r²SCAN predicts that the (101) Ba₂PbBiO₆ surface (space group C2/m) has a work function of 3.9 eV.